First-principles data

amorphous ternary oxide containing gallium and zinc in a mole ratio of 1 to 2, O atom (neighbours Ga at 1.86 Å (which has 4 O), Ga at 1.91 Å (4 O), Zn at 2.05 Å (4 O), Zn at 2.05 Å (4 O); 3.43 Å from the defect) at an O vacancy (charge +2; the missing O was bonded to 1 Ga and 2 Zn; nearest metals Zn at 2.5 Å, Zn at 2.5 Å, Ga at 2.9 Å, Ga at 3.1 Å and Ga at 3.4 Å) by r2SCAN with a full core hole (remark: such values missed their lab check; a learned potential made the glass; includes a lasting rearrangement of the glass) => O K-edge NEXAFS onset shift referenced to the same atom without the defect 0.23 eV, O K-edge XAS spectral centroid relative to that of the same atom in the absence of the defect 0.12 eV
amorphous Ga-Zn oxide (Ga:Zn = 1:1), O atom (of a hydroxyl; neighbours Zn at 2.05 Å (which has 4 O), Zn at 2.05 Å (4 O), Ga at 2.19 Å (5 O); H at 0.977 Å; 0.98 Å from the defect) at interstitial H (charge +1; as a hydroxyl; nearest metals Zn at 2.4 Å, Zn at 2.4 Å, Zn at 2.5 Å, Ga at 2.6 Å and Ga at 2.7 Å) by r2SCAN with a full core hole (remark: such values missed their lab check; a learned potential made the glass; includes a lasting rearrangement of the glass) => O K-edge NEXAFS onset shift referenced to the same atom without the defect 1.36 eV, O K-edge XAS spectral centroid relative to that of the same atom in the absence of the defect 0.61 eV
InGaZnO4 (amorphous, low density, 5.53 g/cm³), O atom (neighbours Ga at 1.85 Å (which has 4 O), Ga at 1.89 Å (4 O), Zn at 2.03 Å (4 O); 2.53 Å from the defect) at an O vacancy (charge +2; the missing O was bonded to 1 In, 1 Ga and 1 Zn; nearest metals Zn at 2.4 Å, In at 2.5 Å, Ga at 2.7 Å, Zn at 3.0 Å and In at 3.2 Å) by r2SCAN with a full core hole (remark: such values missed their lab check; a learned potential made the glass) => O K-edge NEXAFS onset shift referenced to the same atom without the defect 0.11 eV, O K-edge XAS spectral centroid relative to that of the same atom in the absence of the defect -0.23 eV
Ga2O3 (amorphous), O atom (neighbours Ga at 1.84 Å (which has 4 O), Ga at 1.86 Å (4 O), Ga at 1.98 Å (3 O); 2.16 Å from the defect) at an O vacancy (charge 0; the missing O was bonded to 3 Ga; nearest metals Ga at 1.4 Å, Ga at 1.6 Å, Ga at 2.3 Å, Ga at 3.1 Å and Ga at 3.6 Å) by LAK with a full core hole on r2SCAN geometries (remark: such values missed their lab check; a learned potential made the glass) => O K-edge NEXAFS onset shift referenced to the same atom without the defect -0.31 eV, O K-edge XAS spectral centroid relative to that of the same atom in the absence of the defect -0.22 eV